{"compound": "Mn3Fe4Co", "space_group": "C2/m", "system": "neutral Mn vacancy (next to 2 Co, 4 Fe and 2 Mn), 32-atom cell", "method": "PBEsol", "remark": "doubtful", "density of states within about 0.4 eV of the Fermi energy [states/eV per atom]": 1.251, "spin polarisation in the vicinity of the Fermi level [%]": 22.93, "cell spin magnetic moment [μ_B]": 46.29, "maximum spin magnetic moment on a single atom [μ_B]": 2.391}
{"compound": "WC-type NbN", "space_group": "P-6m2, no. 187", "system": "substitutional As on the Nb site (As_Nb), 1 in 18", "method": "r2SCAN", "density of states within about 0.4 eV of the Fermi energy [states/eV per atom]": 0.121}
{"compound": "Sr2PdZnAl6", "space_group": "R-3, no. 148", "system": "substitutional Si on the Al site (Si_Al), 1 in 24", "method": "r2SCAN", "density of states within about 0.4 eV of the Fermi energy [states/eV per atom]": 0.277}
{"compound": "Fe3As", "space_group": "P63/mmc, no. 194", "system": "(10-10) face, 8.7 Å film", "method": "optB86b-vdW", "WF [eV]": 4.70}
{"compound": "Sb2Se3", "space_group": "P21/m, no. 11", "system": "(010) face, 8.0 Å film", "method": "HISS", "remark": "doubtful: it includes the strain energy of another functional's geometry", "surface energy γ [J/m^2]": 0.02}
{"compound": "Hf3NbS8", "space_group": "P-3m1, no. 164", "system": "neutral S self-interstitial (S_i), 36-atom cell", "method": "HSE06+D3(BJ)", "density of states within about 0.4 eV of the Fermi energy [states/eV per atom]": 0.154}
{"compound": "WRuNi2", "space_group": "I-4m2, no. 119", "system": "(100) face, 5.5 Å film", "method": "r²SCAN+rVV10", "WF [eV]": 4.77}
{"compound": "Li2HgSiSe4", "space_group": "I-42m, no. 121", "system": "neutral Se vacancy (V_Se), 32-atom cell", "method": "r2SCAN", "mean outward NN displacement Δr around the defect [angstrom]": -0.015, "largest atomic shift in the host crystal [angstrom]": 0.592}
{"compound": "Ag7Cu2", "space_group": "P-1, no. 2", "system": "(100) face, 9.3 Å film", "method": "LDA", "WF [eV]": 4.36}
{"compound": "Ga3PAs2", "space_group": "Pm", "method": "HSE06", "calculated Eg [eV]": 1.83}
{"compound": "Zr2TaFe", "space_group": "P4mm", "system": "(110) surface, 6.6 Å film", "method": "HSE06", "magnetic moment per atom [μB/atom]": 0.13}
{"compound": "L12 Ni3Ge", "method": "PBEsol+DMFT", "largest paramagnetic-state d-shell local moment at long times [μ_B]": 0.081, "largest instantaneous d-electron local moment [μ_B]": 1.005, "effective mass enhancement": 1.551}
{"compound": "Nb2Co3Zn2", "space_group": "R-3m, no. 166", "method": "MACE-MPA-0 (machine-learned potential)", "remark": "without LO-TO splitting", "highest optical phonon frequency at Γ [1/cm]": 244}
{"compound": "ScAuGa", "space_group": "P-6m2, no. 187", "system": "substitutional Cd on the Ga site (Cd_Ga), 1 in 12", "method": "r²SCAN+SOC", "remark": "doubtful: it includes the strain energy of another functional's geometry", "substitution energy [eV]": 1.08}
{"compound": "Ca5Bi3", "space_group": "P63/mcm, no. 193", "system": "substitutional Ge on the Bi site (Ge_Bi), 1 in 12", "method": "HSEsol", "density of states within about 0.4 eV of the Fermi energy [states/eV per atom]": 0.213}
{"compound": "NaLuSe2", "space_group": "R-3m, no. 166", "system": "(11-20) face, 8.0 Å film", "method": "sX-LDA", "electron affinity [eV]": 2.95}
{"compound": "ZrPdAg", "space_group": "P4/nmm, no. 129", "method": "PBEsol", "density of states within about 0.4 eV of the Fermi energy [states/eV per atom]": 0.617}
{"compound": "Ba2UNiO6", "space_group": "Fm-3m, no. 225", "system": "substitutional Cl on the O site (Cl_O), 1 in 18", "method": "DD-RSH-CAM", "remark": "doubtful", "calculated maximum gap around the Fermi energy [eV]": 3.720}
{"compound": "Ag3InGa3", "space_group": "P63/mmc, no. 194", "system": "(0001) face, 4.7 Å film", "method": "PBEsol", "remark": "doubtful", "density of states within about 0.2 eV of the Fermi energy [states/eV per atom]": 0.373}
{"compound": "Ca2Ag", "space_group": "I4/mmm, no. 139", "system": "substitutional Mg on the Ag site (Mg_Ag), 1 in 9", "method": "r2SCAN", "density of states within about 0.4 eV of the Fermi energy [states/eV per atom]": 0.814}
{"compound": "Ca3La5Se8", "space_group": "R-3m", "system": "neutral Se vacancy (next to 3 Ca and 3 La), 32-atom cell, from the pure elements", "method": "r2SCAN", "E_f [eV]": 4.99}
{"compound": "CdInSbSe", "space_group": "R3m, no. 160", "system": "(11-20) face, 9.0 Å film", "method": "r2SCAN", "electron affinity [eV]": 3.86}
{"compound": "SiO2", "space_group": "P6322", "system": "Be substituting for Si, 1 in 12", "method": "DD-RSH-CAM", "remark": "doubtful: the cell's symmetry or starting geometry may have kept it from a lower structure", "calculated maximum gap around the Fermi energy [eV]": 4.688, "calculated HOMO-LUMO gap [eV]": 3.702, "maximum spin magnetic moment on a single atom [μ_B]": 0.559, "measured": "undoped SiO2 (amorphous, fused silica): band gap = 9.0 eV (298 K)"}
{"compound": "InSb3Se6", "space_group": "P21/m, no. 11", "system": "(010) face, 6.1 Å film", "method": "LDA", "electron affinity [eV]": 4.59}